First-principles data

rev-vdW-DF2 run on SiO2(101) (α-cristobalite, 4.9 single silanols/nm²), band of the symmetric Al-C stretch of CH3 bonded to Al (the lower in wavenumber of 2 such; one mode per cell) at the reacting site after the step O-SiMe3* + Al2Me6 → O-Al2Me5* + SiMe4 (earlier: SiMe3(NMe2) binds at O-H and loses NMe2 as HNMe2), 1.6 nm² cell (remark: such values missed their lab check in r2SCAN+rVV10; the product may have lower forms; less sure, as it couples to atoms that were held) finished: harmonic frequency = 529 1/cm